Simulation summary

| Compound | Symmetry | Method | Ordinary index no at 589 nm (E ⊥ c) | Real part of the refractive index for E ∥ c at 589 nm |
|---|---|---|---|---|
| AgNbMoO6 (silver niobium molybdenum oxide) | P-31c | r²SCAN shifted to the HSE06 gap | 3.00 | 3.01 |